monoclinic hafnium oxide, complex of nitrogen on the oxygen site and strontium on the hafnium site, +2 charge state, spin-1/2, at the O site with 3 Hf neighbors at an average distance of 2.08 Å, near-C1 symmetry by HSE06 -> N↑ − N↓ summed over all Hf atoms 0.02 electrons, N↑ − N↓ summed over all N atoms 0.68 electrons, N↑ − N↓ summed over all O atoms 0.30 electrons, N↑ − N↓ summed over all Sr atoms 0.00 electrons